Al₂Ga₂NSb₃ in P3m1 by GGA-PBEsol => volume per atom 23.9 Å³ per atom
Au₂Hf in I4/mmm by WC => E_form -0.60 eV atom⁻¹